K$_{3}$P$_{6}$N$_{11}$ in P4$_{1}$32, N$_\text{i}$ center
functional: r²SCAN with HSE06 band edges
(2+/+) charge transition level above the VBM: 0.46 eV
(2+/+) charge transition level below the CBM: 4.94 eV
(+/0) charge transition level above the VBM: 2.01 eV
donor ionization energy (+/0): 3.38 eV

Ba4Ga2O7 in P21/c, Mg on Ga's site, site 4e at 0.07 0.07 0.2
functional: r²SCAN with HSE06 band edges
(+/-) charge transition level above the VBM: 1.35 eV
(+/-) charge transition level below the CBM: 3.69 eV

Sr2ZnP2 in Cmc21, Zn on P's site, site 4a at 0 0.17 0.72
functional: HSE06 hybrid DFT
remark: further charges may be stable
(3+/+) charge transition level above the VBM: 0.28 eV
(3+/+) charge transition level below the CBM: 1.27 eV
(+/0) charge transition level above the VBM: 0.65 eV
donor ionization energy (+/0): 0.90 eV
acceptor ionization energy (0/-): 0.99 eV
(0/-) charge transition level below the CBM: 0.56 eV

alpha-alumina, Cu$_\text{i}$–Ga$_\text{Al}$ pair
functional: r2SCAN meta-GGA
(3+/2+) charge transition level above the VBM: 0.51 eV
(2+/+) charge transition level above the VBM: 2.06 eV

2H-SnS2 in P-3m1, Nb on Sn's site
functional: DD-RSH-CAM
(+/0) charge transition level above the VBM: 1.24 eV
donor ionization energy (+/0): 1.46 eV
acceptor ionization energy (0/-): 2.41 eV
(0/-) charge transition level below the CBM: 0.28 eV

Ca2SiS4 in Pnma, S vacancy, site 8d at 0.17 0.54 0.27
functional: HSE06 hybrid DFT
remark: further charges may be stable
(2+/+) charge transition level above the VBM: 1.59 eV
(2+/+) charge transition level below the CBM: 2.66 eV
(+/0) charge transition level above the VBM: 1.85 eV
donor ionization energy (+/0): 2.41 eV

MgGeN2 in Cm, N vacancy, site 2a at 0.44 0 0.8
functional: HSE06 hybrid DFT
remark: further charges may be stable
(+/0) charge transition level above the VBM: 2.60 eV
donor ionization energy (+/0): 0.16 eV

wurtzite BeO in P63mc, vacancy of Be next to a vacancy of Be
functional: r2SCAN meta-GGA
remark: v_Be–v_Be(-3) may not be converged; v_Be–v_Be can rearrange into a lower defect
(2-/3-) charge transition level above the VBM: 2.38 eV

wurtzite indium antimonide, C$_\text{Sb}$ center
functional: r²SCAN+rVV10 with HSE06 band edges
acceptor ionization energy (0/-): 0.03 eV
(0/-) charge transition level below the CBM: 0.34 eV

Al2Mo3O12 in Pbcn, interstitial Al
functional: HSE06 hybrid DFT
(3+/2+) charge transition level above the VBM: 1.96 eV
(3+/2+) charge transition level below the CBM: 3.33 eV

α-calcium pentafluoroaluminate in C2/c, Ca$_\text{i}$ center
functional: r²SCAN with HSE06 band edges
remark: further charges may be stable
(2+/+) charge transition level above the VBM: 7.84 eV
(2+/+) charge transition level below the CBM: 1.79 eV
(+/0) charge transition level above the VBM: 8.94 eV
donor ionization energy (+/0): 0.70 eV

zincblende cadmium telluride, N$_\text{Te}$ center
functional: HSE06 hybrid DFT
acceptor ionization energy (0/-): 0.07 eV
(0/-) charge transition level below the CBM: 1.50 eV
observed: CdTe (F-43m): defect level above the valence band 56 meV (for N, acceptor, photoluminescence), defect level above the valence band 56 meV (for N, shallow acceptor, Te site)

AlGa$_{3}$P$_{4}$ in P$\bar{4}$3m, Fe$_\text{Ga}$ center
functional: HSE06 hybrid DFT
acceptor ionization energy (0/-): 0.77 eV
(0/-) charge transition level below the CBM: 1.53 eV

C$_{11}$H$_{10}$Cu$_{2}$I$_{2}$N$_{2}$S in P$\bar{1}$, V$_\text{Cu}$ center, on the 2i (0.43, 0.41, 0.08) site
functional: r²SCAN+rVV10 with HSE06 band edges
acceptor ionization energy (0/-): 0.32 eV
(0/-) charge transition level below the CBM: 2.46 eV

SiO2 in Cc, F on O's site, site 4a at 0.44 0.44 0.02
functional: HSE06 hybrid DFT
(+/0) charge transition level above the VBM: 4.91 eV
donor ionization energy (+/0): 2.58 eV
acceptor ionization energy (0/-): 5.00 eV
(0/-) charge transition level below the CBM: 2.49 eV

Y$_{2}$WO$_{6}$ (yttrium oxytungstate) in P2$_{1}$2$_{1}$2$_{1}$, C$_\text{O}$ center, Wyckoff position 4a (0.18, 0.64, 0.82)
functional: r²SCAN with HSE06 band edges
remark: further charges may be stable
(0/2-) charge transition level above the VBM: 3.37 eV
(0/2-) charge transition level below the CBM: 1.61 eV